First-principles data

r2SCAN predicts that Ca₃GaN₃ (P4/mmm) has a formation energy of -0.85 eV/atom.
r2SCAN+D3(BJ) gives Li₂BeSiSe₄ (I4̄) (remark: doubtful: it includes the strain energy of another functional's geometry) a formation energy of -1.00 eV/atom.
LDA predicts that strontium orthosilicate (Fddd) has a formation energy of -3.37 eV/atom. Experiment gives Sr2SiO4 (phase not stated) a formation enthalpy of -2304.5 kJ/mol, or -3.4121 eV/atom (298 K).
SevenNet-0 (machine-learned potential) gives CuGePSe (R3m) a formation energy of -0.15 eV/atom.
HSE06 gives Hf₂TaMo₃ (Cmm2) (remark: doubtful: it includes the strain energy of another functional's geometry) a formation energy of 0.11 eV/atom.
PET-OMAD-S (machine-learned potential) gives Sr₂Ca₂Ru₄Si₃Ge (I4mm) a formation energy of -0.61 eV/atom.
SCAN+rVV10 predicts that ScSb₂O₄Cl (P4/mmm) has a formation energy of -2.24 eV/atom.
LDA gives NiAl₄Sn (P4/mmm) a formation energy of -0.21 eV/atom.
r2SCAN predicts that RbKNaSb (F4̄3m) has a formation energy of -0.54 eV/atom.
LDA gives Al₂ZrN₂ (R3̄m) (remark: doubtful: it includes the strain energy of another functional's geometry) a formation energy of -1.32 eV/atom.
PET-OMAD-S (machine-learned potential) predicts that Ca₂Pt₃Cu (R3̄m) has a formation energy of -0.81 eV/atom.
PBEsol gives AuAg₂Sn (I4̄m2) a formation energy of -0.07 eV/atom.
vdW-DF-cx gives Mo4GeC2Sb (P-6m2) (remark: doubtful: it includes the strain energy of another functional's geometry) a formation energy of -0.05 eV/atom.
r2SCAN+SOC predicts that LuGa₄AlP₆ (P3m1) has a formation energy of -0.63 eV/atom.
AM05 predicts that Sc₂RhZn (P4/mmm) has a formation energy of -0.65 eV/atom.
r2SCAN gives Mg₂NiAg (P4/mmm) a formation energy of -0.13 eV/atom.
PBEsol predicts that KSrMg4 (F-43m) has a formation energy of 0.03 eV/atom.
rVV10 gives Sc₂SnS₄ (R3̄m) a formation energy of -0.99 eV/atom.
rSCAN gives Ti₄Cr₄C₃N (I4mm) (remark: doubtful: it includes the strain energy of another functional's geometry) a formation energy of -0.75 eV/atom.
LDA gives Sr₂PtTeO₆ (C2/m) a formation energy of -2.16 eV/atom.
PBEsol gives CaNiPd (Imma) a formation energy of -0.44 eV/atom.
r2SCAN+D3(BJ) predicts that In5N4 (R-3m) has a formation energy of 0.07 eV/atom.
PET-MAD-S 1.6 (machine-learned potential) predicts that SrAg2Al (R-3m) has a formation energy of -0.26 eV/atom.
r2SCAN+rVV10 gives Ta₄NiPd₅ (Cmmm) a formation energy of -0.28 eV/atom.